{"formula": "added hydrogen atom in amorphous Ta₅₀N₃₂O₁₈", "case": "mean over cells", "xc": "r2SCAN", "remark": "not checked against measurements; a learned potential made the glass", "zero-point correction to the solution energy at the most stable site (from H2 gas) [eV]": 0.08, "zero-point correction to the activation energy of permeation (from H2 gas) [eV]": 0.08, "zero-point correction to the activation energy of diffusion [eV]": -0.01}
{"formula": "an extra F atom in amorphous Mo2C", "case": "mean over cells", "xc": "r2SCAN", "remark": "not checked against measurements; a most stable site has a host atom moved to another place, and a lower one may have been missed; a site's energy may be too low, if the glass itself settled; a learned potential made the glass", "zero-point correction to the solution energy at the most stable site (from F2 gas) [eV]": 0.03}
{"formula": "added hydrogen atom in amorphous WSi₂", "case": "mean over cells", "xc": "r2SCAN", "remark": "not checked against measurements; a cell of the glass isn't fully settled; a learned potential made the glass", "zero-point correction to the solution energy at the most stable site (from H2 gas) [eV]": 0.05}
{"formula": "added oxygen atom in amorphous Al₆₀Ti₄₀", "case": "mean over cells", "xc": "r2SCAN", "remark": "not checked against measurements; a learned potential made the glass", "zero-point correction to the solution energy at the most stable site (from triplet O2 gas) [eV]": 0.03, "zero-point correction to the activation energy of permeation (from triplet O2 gas) [eV]": 0.01, "zero-point correction to the activation energy of diffusion [eV]": -0.02}
{"formula": "added hydrogen atom in amorphous Mo₂C", "case": "mean over cells", "xc": "r2SCAN", "remark": "not checked against measurements; a learned potential made the glass", "zero-point correction to the solution energy at the most stable site (from H2 gas) [eV]": 0.05, "zero-point correction to the activation energy of permeation (from H2 gas) [eV]": 0.08, "zero-point correction to the activation energy of diffusion [eV]": 0.03}
{"formula": "an extra O atom in amorphous Ta75Si25", "case": "mean over cells", "xc": "r2SCAN", "remark": "not checked against measurements; the glass itself settled at a site, which makes this unsure; a learned potential made the glass", "zero-point correction to the solution energy at the most stable site (from triplet O2 gas) [eV]": 0.04, "zero-point correction to the activation energy of diffusion [eV]": -0.02}
{"formula": "added chlorine atom in amorphous Ti₃₅Si₂₂N₄₃", "case": "mean over cells", "xc": "r2SCAN", "remark": "not checked against measurements; a most stable site has a host atom moved to another place, and a lower one may have been missed; the glass itself settled at a site, which makes this unsure; a learned potential made the glass", "zero-point correction to the solution energy at the most stable site (from Cl2 gas) [eV]": 0.02}